{"compound": "orthorhombic CoNiSi₄", "space_group": "Imma, orthorhombic", "system": "neutral silicon vacancy defect (next to 1 Co and 3 Ni), 24-site supercell, all Δμ = 0 relative to the elemental phases", "method": "DFT (PBEsol)", "remark": "doubtful: it includes the strain energy of another functional's geometry", "formation energy [eV]": 2.36}
{"compound": "hexagonal ZrCl₃ (zirconium trichloride)", "space_group": "P6₃/mcm, hexagonal", "system": "neutral chlorine vacancy defect, 24-atom cell, Cl-rich growth conditions", "method": "PET-OMat-S (machine-learned potential)", "remark": "doubtful: it includes the strain energy of another functional's geometry", "formation energy [eV]": 3.82}
{"compound": "tetragonal ordered Li₃OCl₀.₅Br₀.₅", "space_group": "P4/mmm, tetragonal", "system": "neutral lithium vacancy defect (10-fold site), 30-site supercell, all Δμ = 0 relative to the elemental phases", "method": "DFT (PBE)", "formation energy [eV]": 3.60}
{"compound": "monoclinic ordered Cd₀.₅Zn₀.₅Al₂O₄", "space_group": "Cm, monoclinic", "system": "neutral aluminum vacancy defect (site 2 of 4), 28-site supercell, all Δμ = 0 relative to the elemental phases", "method": "MACE-MPA-0 (machine-learned potential)", "formation energy [eV]": 10.24}
{"compound": "Ti2Pt2GeSi", "space_group": "R3m", "system": "neutral Ti vacancy (site 1 of 2), 24-atom cell, from the pure elements", "method": "SevenNet-0 (machine-learned potential)", "formation energy [eV]": 2.05}
{"compound": "rhombohedral Cd₆ZnS₇", "space_group": "R3, rhombohedral", "system": "neutral sulfur vacancy defect (site 3 of 3), 28-site supercell, all Δμ = 0 relative to the elemental phases", "method": "r²SCAN+rVV10", "remark": "doubtful: it includes the strain energy of another functional's geometry", "formation energy [eV]": 2.96}
{"compound": "tetragonal B₂Te₅", "space_group": "I4/m, tetragonal", "system": "neutral boron vacancy defect, 28-atom cell, Te-rich growth conditions", "method": "DFT (PBEsol)", "formation energy [eV]": 1.24}
{"compound": "monoclinic SiC (silicon carbide)", "space_group": "Cm, monoclinic", "system": "neutral silicon vacancy defect (site 5 of 5), 30-atom cell, Si-rich growth conditions", "method": "DFT (PBE)", "formation energy [eV]": 1.42}
{"compound": "cubic Laves phase HfZn₂", "system": "neutral zinc vacancy defect, 24-atom cell, Hf-rich growth conditions", "method": "DFT (r2SCAN)", "formation energy [eV]": 1.56}
{"compound": "rhombohedral NbRe₃S₄Te₄", "space_group": "R3m, rhombohedral", "system": "neutral tellurium vacancy defect (next to 3 Re), 24-site supercell, all Δμ = 0 relative to the elemental phases", "method": "DFT (PBEsol)", "formation energy [eV]": 2.67}
{"compound": "WMoN2", "space_group": "Pmm2", "system": "neutral N vacancy (next to 4 Mo and 2 W), 32-atom cell, from the pure elements", "method": "PET-OMAD-S (machine-learned potential)", "formation energy [eV]": 0.85}
{"compound": "MgZn4O5", "space_group": "Cm", "system": "neutral Mg-on-Zn antisite (site 1 of 4), 30-atom cell, from the pure elements", "method": "MACE-MPA-0 (machine-learned potential)", "formation energy [eV]": -2.39}
{"compound": "tetragonal RuPd₂NiGe₂", "space_group": "P-4m2, tetragonal", "system": "neutral nickel vacancy defect, 24-site supercell, all Δμ = 0 relative to the elemental phases", "method": "DFT (PBE)", "remark": "doubtful: it includes the strain energy of another functional's geometry", "formation energy [eV]": -0.43}
{"compound": "rhombohedral ordered Cd₀.₇₅Mg₀.₂₅Se", "space_group": "R-3m, rhombohedral", "system": "neutral interstitial magnesium, 32-site supercell, all Δμ = 0 relative to the elemental phases", "method": "DFT (PBEsol)", "formation energy [eV]": 0.06}
{"compound": "tetragonal SrLaCuO₄", "space_group": "I4mm, tetragonal", "system": "neutral oxygen vacancy defect (next to 1 Cu and 1 La), 35-site supercell, all Δμ = 0 relative to the elemental phases", "method": "DFT (PBE)", "remark": "doubtful: it includes the strain energy of another functional's geometry", "formation energy [eV]": 2.54}
{"compound": "monoclinic ordered In₀.₇₅Ga₀.₂₅P₀.₅As₀.₅", "space_group": "Pm, monoclinic", "system": "neutral interstitial phosphorus, 32-site supercell, all Δμ = 0 relative to the elemental phases", "method": "DFT (PBE)", "remark": "doubtful: it includes the strain energy of another functional's geometry", "formation energy [eV]": 2.11}
{"compound": "2H-molybdenum ditelluride", "space_group": "P6₃/mmc, hexagonal", "system": "neutral interstitial tellurium, 24-atom cell, Te-rich growth conditions", "method": "rev-vdW-DF2", "remark": "doubtful", "formation energy [eV]": 3.94}
{"compound": "cinnabar-type HgSe", "space_group": "P3121", "system": "neutral Hg vacancy, 24-atom cell, Se-rich", "method": "PET-OMAD-S (machine-learned potential)", "formation energy [eV]": 1.44}
{"compound": "GeSb2Te4", "space_group": "R-3m", "system": "neutral Te vacancy (next to 3 Sb and 3 Te), 28-atom cell, from the pure elements", "method": "DFT (PBE)", "formation energy [eV]": 0.65}
{"compound": "AuCrV2O7", "space_group": "C2", "system": "neutral Cr interstitial, 33-atom cell, from the pure elements", "method": "DFT (LDA)", "remark": "doubtful: it includes the strain energy of another functional's geometry", "formation energy [eV]": 0.69}
{"compound": "trigonal ordered Sn₀.₁₂₅Si₀.₈₇₅", "space_group": "P3m1, trigonal", "system": "neutral silicon vacancy defect (site 3 of 7), 32-atom cell, Si-rich growth conditions", "method": "DFT (LDA)", "remark": "doubtful: it includes the strain energy of another functional's geometry", "formation energy [eV]": 3.40}
{"compound": "trigonal MoSSe", "space_group": "P3m1, trigonal", "system": "neutral selenium vacancy defect (site 1 of 4), 36-site supercell, all Δμ = 0 relative to the elemental phases", "method": "DFT (LDA)", "remark": "doubtful: it includes the strain energy of another functional's geometry", "formation energy [eV]": 2.87}
{"compound": "tetragonal ordered Hf₀.₅Zr₀.₅O₂", "space_group": "P-4m2, tetragonal", "system": "neutral zirconium on the hafnium site, 24-site supercell, all Δμ = 0 relative to the elemental phases", "method": "SCAN", "remark": "doubtful: it includes the strain energy of another functional's geometry", "formation energy [eV]": 0.10}
{"compound": "tetragonal Nb₅Te₄", "space_group": "I4/m, tetragonal", "system": "neutral interstitial niobium, 27-atom cell, Te-rich growth conditions", "method": "DFT (PBEsol)", "formation energy [eV]": 4.06}
{"compound": "cubic Laves phase NbCr₂", "system": "neutral niobium on the chromium site, 24-atom cell, Cr-rich growth conditions", "method": "PET-OMat-S (machine-learned potential)", "formation energy [eV]": 0.87}
{"compound": "orthorhombic ordered Ge₀.₅Si₀.₅O₂", "space_group": "Cmmm, orthorhombic", "system": "neutral interstitial oxygen, biaxial ε_∥ = +2% on (001) ≡ {001}_tet, 24 atoms/cell, μ_i from the pure elements", "method": "DFT (PBEsol)", "formation energy [eV]": 3.56}
{"compound": "hexagonal CaSeO₄ (calcium selenate)", "space_group": "P6₂22, hexagonal", "system": "neutral calcium vacancy defect, 36-site supercell, all Δμ = 0 relative to the elemental phases", "method": "DFT (PBEsol)", "remark": "doubtful", "formation energy [eV]": 11.58}
{"compound": "monoclinic Sr₂MgB₂S₆", "space_group": "C2/m, monoclinic", "system": "neutral sulfur vacancy defect (3-fold site), 33-site supercell, all Δμ = 0 relative to the elemental phases", "method": "PET-OMat-S+D3(BJ) (machine-learned potential)", "formation energy [eV]": 3.82}
{"compound": "WSeTe", "space_group": "P-6m2", "system": "neutral W vacancy (next to 6 Te), 24-atom cell, from the pure elements", "method": "DFT (LDA)", "remark": "doubtful: it includes the strain energy of another functional's geometry", "formation energy [eV]": 2.27}
{"compound": "Mg2SiGeO6", "space_group": "Cm", "system": "neutral O vacancy (next to 2 Ge, 1 Mg and 1 Si), 30-atom cell, from the pure elements", "method": "DFT (PBEsol)", "remark": "doubtful: it includes the strain energy of another functional's geometry", "formation energy [eV]": 4.42}
{"compound": "trigonal ordered MoS₁.₂₅Te₀.₇₅", "space_group": "P3m1, trigonal", "system": "neutral molybdenum vacancy defect (site 1 of 4), 36-site supercell, all Δμ = 0 relative to the elemental phases", "method": "PET-OMat-S+D3(BJ) (machine-learned potential)", "formation energy [eV]": 3.77}
{"compound": "ScGa3O6", "space_group": "R3", "system": "neutral Sc-on-Ga antisite (site 3 of 3), 40-atom cell, from the pure elements", "method": "DFT (PBEsol)", "remark": "doubtful: it includes the strain energy of another functional's geometry", "formation energy [eV]": -4.41}